{"compound": "trigonal AlBN₂", "space_group": "P3m1", "system": "(0001)-plane biaxial strain: +3%", "method": "PBEsol", "energy relative to the unstrained cell [meV/atom]": 23.40, "mean in-plane stress, positive in tension [GPa]": 14.58}
{"compound": "trigonal Fe₂Mn", "space_group": "P3̄m1", "system": "biaxially strained by -4.5% in the (0001) plane, cell otherwise fixed", "method": "MEAM (force field)", "energy relative to the unstrained cell [meV/atom]": 65.32, "mean in-plane stress, positive in tension [GPa]": -22.05}
{"compound": "orthorhombic AgAlSSe", "space_group": "I2₁2₁2₁", "system": "(001)-plane biaxial strain: -3%", "method": "PBEsol", "volume [Å³/atom]": 21.9}
{"compound": "rhombohedral Mo₃Ti", "space_group": "R3̄m", "method": "PET-OMAD-S (machine-learned potential)", "remark": "without LO-TO splitting", "top optical phonon [cm-1]": 280}